rutile germanium oxide, nickel substituting for germanium, charge -2, spin 1, about D2h symmetry, nucleus: Ge with 6 O at 1.80 to 1.93 Å, 3.43 Å from the atom with the most spin, mean of 4 alike
functional: r2SCAN on HSE06 geometries
remark: the isotropic part lacks core polarization
isotropic ⁷³Ge hyperfine constant: -3.41 MHz
⁷³Ge axial hyperfine parameter b (defined by A∥ = a + 2b): -0.11 MHz

reaction of Ta(CH3)2Cl2I with HI to form Ta(CH3)Cl2I2 and CH4 in the gas phase
functional: ωB97X-D3(BJ)
r(Ta–I) for the bond formed in the first product: 2.62 Å
Mayer bond order between the newly bonded Ta and I atoms in the first product: 1.22
Hirshfeld charge q(Ta) in the first product: 0.51 e
newly formed H–C bond distance in product 2: 1.10 Å
Mayer bond order (MBO) of the newly formed H–C bond in the second product: 1.00

bare Si(100), with buckled dimers (p(2×2)), reaction SiH3(NiPr2) → SiH3* + NiPr2* (dissociative adsorption), 1.18 nm² cell
functional: HSE06-D3(BJ)//r2SCAN+rVV10
remark: r2SCAN+rVV10 missed its lab check on barriers; the path was followed in a higher electronic state
reaction barrier with respect to the adsorbed initial state: 0.37 eV
transition state energy ETS referenced to the non-interacting reactants: -1.15 eV
reverse barrier: 1.32 eV
overall kinetic barrier (largest E_later − E_earlier over all pairs of states): 0.37 eV

amorphous InGaZnO4 (cooled at 3 K/ps), O atom (bonded to 2 In and 1 Zn; to 3 In and 1 Zn without the defect; 3.92 Å from the defect) at an O vacancy (charge +2; the missing O was bonded to 2 In and 1 Ga; nearest metals In at 2.0 Å, Ga at 2.1 Å, Ga at 2.5 Å, In at 2.7 Å and Ga at 3.3 Å)
functional: r2SCAN meta-GGA
remark: not checked against measurements; a learned potential made the glass; without the cell's charged background, about 0.2 eV higher per unit of positive charge; with the core hole its sign may differ
initial-state O 1s core-level binding energy shift relative to the O average in the defect-free film: -0.40 eV
initial-state O 1s core-level binding energy shift relative to the same atom in the defect-free structure: 0.22 eV

amorphous oxide with a metal composition of In:Ga:Zn = 10:1:1, In atom (bonded to 6 O at 2.08 to 2.46 Å), pristine, quenched model 7
functional: HSE06 on r2SCAN geometries
remark: such values missed their lab check, which had only other elements; a learned potential made the glass
C_Q (e²qQ/h) of ¹¹⁵In: -246 MHz

Si in place of one N atom 2.1 Å below the TiN(100) surface
functional: RPBE on rescaled rev-vdW-DF2 geometries
remark: the same calculation in rev-vdW-DF2 missed its lab check on pure metals; reference state: run without spin, though it may be magnetic
segregation energy relative to the equivalent site 4.3 Å below the surface (negative if this site is favored): -0.23 eV

tetragonal strontium titanium oxide, technetium substituting for titanium, charge -1, spin 1, about C2h symmetry, nucleus: Tc with 6 O at 1.98 to 2.02 Å, part of the defect and with the most spin
functional: PBEsol on HSE06 geometries
remark: some of the distortion may be the host's own
atomic spin population (Voronoi partitioning): 1.368 electrons

monoclinic zirconium oxide [P21/c, no. 14], silver substituting for zirconium, charge -2, spin 1/2, about C1 symmetry, nucleus: O with 2 Zr at 1.97 to 2.09 Å and 1 Ag at 2.08 Å, 2.08 Å from the atom with the most spin
functional: r2SCAN on HSE06 geometries
e²qQ/h for ¹⁷O: -3.06 MHz
atomic spin population (Voronoi partitioning): 0.109 electrons

beta-Ga2O3 [C2/m], interstitial H next to interstitial O, net spin 1 μB at charge 0 and 0 μB at charge -1, in a metastable form at charge 0
functional: r2SCAN meta-GGA
remark: one charge is never the lowest (negative U); this method missed its lab check
(0/−) charge transition level above the VBM: 0.99 eV
(0/−) charge transition level below the CBM: 2.03 eV

rearranged form of hydroxylated hexagonal La2O3(0001), with OH, recoil ejection of OH from the surface, OH launched as a whole with 6.239 eV along the outward normal, its O having 2 bonds to surface La and lying 0.76 Å below the outermost atom, 1.20 nm² surface cell, T = 0 K, single trajectory
functional: r2SCAN molecular dynamics
restoring force on the OH group at t = 6.49 fs: 1.59 eV/Å
restoring force on the OH group at t = 13.42 fs: 1.73 eV/Å
restoring force on the OH group at t = 19.66 fs: 1.53 eV/Å
restoring force on the OH group at t = 27.79 fs: 1.22 eV/Å
restoring force on the OH group at t = 36.62 fs: 0.90 eV/Å
restoring force on the OH group at t = 45.62 fs: 0.70 eV/Å

H-covered Ge(001)-2×1, reaction Si2H6(g) + H* → Si2H5* + H2(g) (exchange with a surface group; the molecule's Si atom gives one of its own H atoms to the leaving group, and takes the surface's) at a surface Sn atom next to Ge, A = 2.56 nm² per surface cell
functional: transition-state theory on HSE06-D3(BJ)//r2SCAN+rVV10
remark: not checked against measurements
log10 of the gas-surface reaction rate in s⁻¹ per free site at a reactant gas pressure of 1 Torr and 300 °C: -11.5
log10 of the gas-surface reaction rate in s⁻¹ per free site at a reactant gas pressure of 1 Torr and 400 °C: -9.2
log10 of the gas-surface reaction rate in s⁻¹ per free site at a reactant gas pressure of 1 Torr and 500 °C: -7.5
common logarithm of the rate constant in s⁻¹ for the adsorbed reactant to cross the barrier at 300 °C: -5.1
common logarithm of the rate constant in s⁻¹ for the adsorbed reactant to cross the barrier at 400 °C: -2.2
common logarithm of the rate constant in s⁻¹ for the adsorbed reactant to cross the barrier at 500 °C: -0.1

a-GeSe2, one triplet O2 molecule, at the limiting aperture of a single model cell, centered 2.47 Å from the closest atom of the undeformed glass, with a nearest contact of 3.01 Å from diffusant O to network Se
functional: PBE0-D3(BJ) on r2SCAN+rVV10 geometries
remark: not checked against measurements; a learned potential made the glass; the search can miss sites where the gas takes an electron or reacts; the top is approximate, as no saddle converged
energy barrier for permeation from the gas phase to the highest saddle point on the most favourable path through the glass: 0.52 eV
migration barrier from the lowest-energy site to the highest saddle point on the most favorable path through the glass: 0.71 eV

wurtzite Al0.67Sc0.33N with Y on 16.7% of the cation sites, (0001) film at +2% biaxial strain, one quasi-random Al24Sc16Y8N48 cell, lowest unconstrained path found for polarization reversal in 48 formula units
functional: HSE06 on r2SCAN+rVV10 geometries
remark: not checked against measurements
barrier height for polarization switching: 28.9 meV per formula unit

bimolecular surface step RuCl3(ad) + Al(CH3CH(CH2)CH3)3Cl(ad) → Ru(CH3CH(CH2)CH3)Cl3(ad) + Al(CH3CH(CH2)CH3)2Cl(ad) on the Al/Ru-terminated (110) facet of RuAl
functional: r2SCAN+rVV10//rev-vdW-DF2
remark: this method puts whole depositions too far uphill; the slab's lower magnetic state isn't used
ΔE of reaction with adsorbates at infinite separation: -2.02 eV

H monomer on Rh(110)
functional: r2SCAN+rVV10
remark: this method missed its lab check on barriers; the slab's magnetism may be an artefact
adatom migration barrier for hopping in the most favorable direction: 0.181 eV

CdF2(111) facet, reaction Cd(NMe2)2* → Cd vacancy + Cd(NMe2)2(g) at a top Cd atom (originally bonded to 7 F), surface area of 1.50 nm² per cell
functional: HSE06-D3(BJ)//r2SCAN+rVV10
remark: not checked against measurements; a state may be metastable
E_des of the etch product: 3.51 eV

initially clean m-HfO2(-111) carrying 10.7 added HCl per nm², recoil ejection of HCl from the surface, single-trajectory MD, 0.4301 eV outward-normal recoil of the intact HCl, which has no covalent bonds to the surface and its Cl 2.95 Å below the highest atom, 1.31 nm² cell, 0 K
functional: r2SCAN molecular dynamics
remark: may be off, as the trajectory didn't conserve energy well
Δz of HCl at 34.3 fs: 0.51 Å
Δz of HCl at 70.3 fs: 1.01 Å
Δz of HCl at 107.8 fs: 1.5 Å
Δz of HCl at 149.8 fs: 2.01 Å
Δz of HCl at 194.8 fs: 2.52 Å
Δz of HCl at 241.3 fs: 3 Å

oxygen vacancy with incorporated hydrogen near the interface between amorphous La2O3 and the amorphous SiO2 beneath it, in the amorphous La2O3, 6.1 Å away from interface 1
functional: HSE06 hybrid DFT
remark: one site in one model; a metastable level; the passivant doesn't stay bonded at the defect; its depth differs with its charge; this method missed its lab check
E(+3/+2) − EV, with EV of amorphous La2O3: 3.37 eV

zinc-blende GeSi, gold substituting for germanium, ordered host, 1×10²⁰ defects per cm³ in charge state +1, excluding free-carrier scattering
functional: r2SCAN + T-matrix and Boltzmann transport
remark: this method missed its lab check on dopants that give free carriers; rough, as its electronic state depends on the k-points; the real, disordered material conducts heat much less well
mean phonon-defect scattering rate τ⁻¹ at a frequency of 0.5 THz: 1.3 ns⁻¹
mean phonon-defect scattering rate τ⁻¹ at a frequency of 1 THz: 130 ns⁻¹
mean phonon-defect scattering rate τ⁻¹ at a frequency of 1.5 THz: 190 ns⁻¹
mean phonon-defect scattering rate τ⁻¹ at a frequency of 2 THz: 220 ns⁻¹
mean phonon-defect scattering rate τ⁻¹ at a frequency of 3 THz: 110 ns⁻¹
mean phonon-defect scattering rate τ⁻¹ at a frequency of 4 THz: 96 ns⁻¹

amorphous oxide with a metal composition of In:Ga:Zn = 5:1:6, In atom (bonded to 6 O; 3.93 Å from the defect) at an O vacancy holding one H (charge -1; as H on metal; the missing O was bonded to 2 In and 2 Zn; nearest metals Zn at 2.0 Å, In at 2.0 Å, Zn at 2.2 Å, In at 2.4 Å and Zn at 3.1 Å)
functional: r2SCAN meta-GGA
remark: such values missed their lab check, which had only other elements; a learned potential made the glass; it may ionize in a larger cell; metals trap two of the electrons, and in HSE06 such forms are almost never as stable as charge +1
C_Q (e²qQ/h) of ¹¹⁵In: 250 MHz
quadrupolar asymmetry: 0.54

HfZrO4 [Pc], Mg on Hf's site next to Ti on Hf's site, polar orthorhombic phase, Hf and Zr in alternate (001) planes, charge -1, spin 1/2, about C1 symmetry, nucleus: O with 1 Ti at 1.78 Å, 1 Zr at 2.22 Å and 1 Mg at 2.34 Å, 2.71 Å from the atom with the most spin
functional: HSE06 hybrid DFT
remark: this charge is never the stable one
¹⁷O hyperfine coupling (Axx + Ayy + Azz)/3: -5.12 MHz
¹⁷O anisotropic hfi parameter (A∥ − a)/2: -4.33 MHz
e²qQ/h for ¹⁷O: -0.92 MHz
η_EFG: 0.81
atomic spin population (Voronoi partitioning): 0.023 electrons
integrated s spin density inside the atomic PAW sphere: 0.001 electrons

α-germanium, substitutional manganese dopant, at the measured lattice, charge -1, spin 2, about Cs symmetry, nucleus: Ge with 4 Ge at 2.42 to 2.46 Å, 4.06 Å from the atom with the most spin, mean of 2 alike
functional: DD-PBE0 on HSE06 geometries
atomic spin population (Voronoi partitioning): 0.017 electrons

α-cristobalite SiO2(101) at a hydroxyl coverage of 4.9 nm⁻² (one OH per silanol Si), reaction O-As(NMe2)2* + H2O → O-As(NMe2)(OH)* + HNMe2 (co-reactant's ligand exchange; following O-H* + As(NMe2)3 → O-As(NMe2)2* + HNMe2; the grafted As is bonded to one O of the surface), in-plane supercell area of 1.63 nm²
functional: transition-state theory on RPBE//r2SCAN+rVV10
remark: r2SCAN+rVV10 missed its lab check on barriers
lg(k/s⁻¹) for passage over the barrier from the adsorbed state at 300 °C: 0.9
lg(k/s⁻¹) for passage over the barrier from the adsorbed state at 400 °C: 2.7

reaction Si2Cl6* → 2 SiCl3* on Ni-terminated δ-Ni2Si(100) (axes b < a < c) precovered with 13.4 Si per nm², in-plane cell area 1.05 nm²
functional: r2SCAN+rVV10//rev-vdW-DF2
remark: the same calculation in rev-vdW-DF2 missed its lab check on clean surfaces' barriers; the surface itself rearranges; a lower path, on which other bonds change too, may exist; only an estimate, as no saddle converged
reverse activation energy relative to the separately adsorbed products: 3.11 eV